First-principles data

Within r2SCAN, a nearest-neighbor La_Zr–Ta_Zr pair in monoclinic ZrO2 [P21/c] (in its lowest form at each charge) (remark: not checked against measurements) is found to have a lowest eigenvalue of the elastic dipole tensor in charge state 0 (positive for lattice expansion) of 5.9 eV, a middle principal value of the elastic dipole tensor Pij at q = 0 (positive = expands the crystal) of 12.9 eV and a maximum eigenvalue of the elastic dipole tensor Pij for q = 0 (positive = expansive) of 16.1 eV.
Within HSE06, Fe on Sn's site in rutile SnO2 [P42/mnm] (in its lowest form at each charge) (remark: the supercell may bias an open shell's anisotropy; not checked against measurements) is found to have a lowest eigenvalue of the elastic dipole tensor in charge state 0 (positive for lattice expansion) of -14.1 eV, a middle principal value of the elastic dipole tensor Pij at q = 0 (positive = expands the crystal) of -6.7 eV and a maximum eigenvalue of the elastic dipole tensor Pij for q = 0 (positive = expansive) of -3.3 eV.
Within HSE06, Zn on Si's site next to interstitial F in diamond cubic Si [Fd-3m] (in its lowest form at each charge) (remark: the spin is unsure) is found to have a lowest principal elastic dipole moment at charge +1 and EF = Ev (positive sign: defect expands the lattice) of 6.2 eV, an elastic dipole P_mid (intermediate eigenvalue, positive for outward expansion of the crystal), charge +1, EF = VBM of 6.2 eV and a highest principal component of the elastic dipole tensor, P_max (charge state +1, Fermi level at the valence band maximum, positive for expansion of the host) of 17.9 eV.
Within DD-r²SCAN, a nearest-neighbor Ge_Ga–Mg_Ga pair in wurtzite GaN (in its lowest form at each charge) (remark: not checked against measurements) is found to have a lowest eigenvalue of the elastic dipole tensor in charge state 0 (positive for lattice expansion) of 1.0 eV, a middle principal value of the elastic dipole tensor Pij at q = 0 (positive = expands the crystal) of 2.1 eV and a maximum eigenvalue of the elastic dipole tensor Pij for q = 0 (positive = expansive) of 3.0 eV.
A nearest-neighbor Ge_Si–H_i pair in alpha-quartz SiO2 [P3221] (in its lowest form at each charge) was studied in r2SCAN (remark: not checked against measurements), where its lowest principal elastic dipole moment at charge +1 and EF = Ev (positive sign: defect expands the lattice) equals -1.4 eV, its elastic dipole P_mid (intermediate eigenvalue, positive for outward expansion of the crystal), charge +1, EF = VBM equals 0.9 eV and its highest principal component of the elastic dipole tensor, P_max (charge state +1, Fermi level at the valence band maximum, positive for expansion of the host) equals 1.5 eV.
Fe on Ga's site next to Ge on Ga's site in beta-Ga2O3 [C2/m] (in its lowest form at each charge) was studied in r2SCAN (remark: the supercell may bias an open shell's anisotropy; not checked against measurements), where its lowest principal elastic dipole moment at charge +1 and EF = Ev (positive sign: defect expands the lattice) equals 0.2 eV, its elastic dipole P_mid (intermediate eigenvalue, positive for outward expansion of the crystal), charge +1, EF = VBM equals 1.1 eV and its highest principal component of the elastic dipole tensor, P_max (charge state +1, Fermi level at the valence band maximum, positive for expansion of the host) equals 1.8 eV.
Within RPBE, Pd on Ni's site next to a vacancy of Ni in Ni [Fm-3m] (in the lowest form on its migration path) (remark: a rival form or path lies close; this method missed its lab check) is found to have a lowest principal value of the force dipole tensor (positive when it dilates the crystal) of -0.1 eV, a middle principal value of the elastic dipole tensor Pij (positive = expands the crystal) of 1.7 eV and a maximum eigenvalue of the elastic dipole tensor Pij (positive = expansive) of 2.2 eV.
Within DD-r²SCAN, a nearest-neighbor C_O–Sn_In pair in cubic In2O3 (in its lowest form at each charge) (remark: the supercell may bias an open shell's anisotropy; not checked against measurements) is found to have a lowest eigenvalue of the elastic dipole tensor in charge state 0 (positive for lattice expansion) of 2.5 eV, a middle principal value of the elastic dipole tensor Pij at q = 0 (positive = expands the crystal) of 3.0 eV and a maximum eigenvalue of the elastic dipole tensor Pij for q = 0 (positive = expansive) of 6.0 eV.
A nearest-neighbor Ca_Al–Hf_Al pair in w-AlN (in its lowest form at each charge) was studied in HSE06 (remark: not checked against measurements), where its lowest eigenvalue of the elastic dipole tensor in charge state 0 (positive for lattice expansion) equals 19.3 eV, its middle principal value of the elastic dipole tensor Pij at q = 0 (positive = expands the crystal) equals 30.6 eV and its maximum eigenvalue of the elastic dipole tensor Pij for q = 0 (positive = expansive) equals 30.6 eV.
A nearest-neighbor B_Ga–Ga_As pair in zinc-blende GaAs (in its lowest form at each charge) was studied in DD-r²SCAN, where its lowest principal elastic dipole moment at charge -1 and EF = Ev (positive sign: defect expands the lattice) equals -12.1 eV, its elastic dipole P_mid (intermediate eigenvalue, positive for outward expansion of the crystal), charge -1, EF = VBM equals -6.7 eV and its highest principal component of the elastic dipole tensor, P_max (charge state -1, Fermi level at the valence band maximum, positive for expansion of the host) equals -5.6 eV.
A nearest-neighbor La_Hf–Mg_Hf pair in HfZrO4 [Pc] (an ordered alloy, in its lowest form at each charge) was studied in DD-r²SCAN (remark: not checked against measurements), where its lowest principal elastic dipole moment at charge -1 and EF = Ev (positive sign: defect expands the lattice) equals 4.4 eV, its elastic dipole P_mid (intermediate eigenvalue, positive for outward expansion of the crystal), charge -1, EF = VBM equals 23.0 eV and its highest principal component of the elastic dipole tensor, P_max (charge state -1, Fermi level at the valence band maximum, positive for expansion of the host) equals 26.5 eV.
W_i in rutile GeO2 (in the lowest form on its migration path) was studied in r2SCAN (remark: a rival form or path lies close; the supercell may bias an open shell's anisotropy; not checked against measurements), where its lowest principal elastic dipole moment at charge +3 and EF = Ev (positive sign: defect expands the lattice) equals 40.3 eV, its elastic dipole P_mid (intermediate eigenvalue, positive for outward expansion of the crystal), charge +3, EF = VBM equals 49.0 eV and its highest principal component of the elastic dipole tensor, P_max (charge state +3, Fermi level at the valence band maximum, positive for expansion of the host) equals 56.9 eV.